Calculated properties

With rVV10, we obtain for V_{Se}⁰ (site 2 of 4) in Ta₂NbMoSe₈ (space group P-6m2) (36-atom cell) a density of states within about 0.4 eV of the Fermi level of 0.479 states/eV per atom. With OFR2, we obtain for Y₄BiTe₃ (space group Cmmm) a density of states within about 0.4 eV of the Fermi level of 0.519 states/eV per atom. Calculations on TiBi4 (space group C2/c) with r2SCAN yield a density of states within about 0.4 eV of the Fermi level of 0.609 states/eV per atom. Calculations on Hᵢ⁰ in Ta₅Pd (space group P4/mmm) (24-atom cell) with r2SCAN yield a density of states within about 0.4 eV of the Fermi level of 0.850 states/eV per atom. Calculations on V substituting for Sc (13-fold site) in Sc5P4O (space group I4) (1 in 15) with r2SCAN yield a density of states within about 0.4 eV of the Fermi level of 0.204 states/eV per atom, a spin polarisation near the Fermi level of 10.74 %, a net spin moment of the cell of 2.447 μB and a largest spin moment on one atom of 2.173 μB. With WC, we obtain for a neutral Zr-on-Hf antisite in HfZrCGe (space group P-6m2) (32-atom cell) a density of states within about 0.4 eV of the Fermi level of 0.362 states/eV per atom. With r2SCAN+D3(BJ), we obtain for V_{Ga}⁰ (10-fold site) in YRh₂PdGa₄ (space group R-3m) (32-atom cell) a density of states within about 0.4 eV of the Fermi level of 0.398 states/eV per atom. Calculations on Sn_{Sb} (site 1 of 2) in Ca₈Sb₅Te (space group I-4) (1 in 10) with LDA (remark: doubtful: the average over energy may be far from the value at the Fermi level itself, and can even change the other way) yield a density of states within about 0.4 eV of the Fermi level of 0.390 states/eV per atom. Calculations on Ti4AuGa3 (space group P4/mmm) with r2SCAN+SOC yield a density of states within about 0.4 eV of the Fermi level of 0.724 states/eV per atom. With TM, we obtain for Zr_{Pt} in orthorhombic PtSi (6.25% Zr) a density of states within about 0.4 eV of the Fermi level of 0.302 states/eV per atom. With vdW-DF-cx, we obtain for Pd₆Ge₂S (space group P31m) a density of states within about 0.4 eV of the Fermi level of 0.400 states/eV per atom. With GAM, we obtain for Ba2TiFeO6 (space group Fm-3m) a density of states within about 0.4 eV of the Fermi level of 0.268 states/eV per atom, a spin polarisation near the Fermi level of 43.92 % and a largest spin moment on one atom of 3.478 μB. Calculations on a neutral Pt interstitial in PtSeTe (space group P3m1) (45-atom cell) with HSE06+D3(BJ) yield a density of states within about 0.4 eV of the Fermi level of 0.297 states/eV per atom. Calculations on Bi substituting for Pd in kotulskite (PdTe) (space group P63/mmc) (12.5% Bi) with SCAN yield a density of states within about 0.4 eV of the Fermi level of 0.527 states/eV per atom. With LDA, we obtain for In_{Ni}⁰ (site 1 of 2) in Ni₆InSb (space group P-6m2) (24-atom cell) a density of states within about 0.4 eV of the Fermi level of 0.722 states/eV per atom. Calculations on Pb substituting for Ge (site 2 of 2) in Y2Ge (space group P31m) (1 in 9) with MS-PBEl yield a density of states within about 0.4 eV of the Fermi level of 1.169 states/eV per atom.